{"compound": "dysprosium(III) oxide", "space_group": "Ia-3, no. 206", "system": "Li_{Dy} center, on the 8a site with 6 O neighbours at a mean 2.28 Å", "method": "HSE06", "remark": "this charge state isn't settled", "minimum Li–O interatomic distance in charge state +2 [Å]": 1.94, "Li off-site displacement, q = +2 [Å]": 0.77, "minimum Li–O interatomic distance in charge state 0 [Å]": 2.00, "Li off-site displacement, q = 0 [Å]": 0.38, "minimum Li–O interatomic distance in charge state -2 [Å]": 2.33, "Li off-site displacement, q = -2 [Å]": 0.06}